Calculated properties

Formula; Symmetry; System; Method; Remark; E_form (EF at midgap) [eV]
scandium indium sulfide ScInS2; R-3m, #166; Pm atom occupying an In lattice site, growth conditions giving the lowest defect formation energy; r2SCAN with HSE06 band edges; further charges may be stable; 1.29
UBa2Na2O2S4; P-1, #2; F atom occupying a S lattice site, 2i, frac. coords. 0.32 0.66 0.82, growth conditions minimizing the defect's E_form; r2SCAN with HSE06 band edges; -; 0.54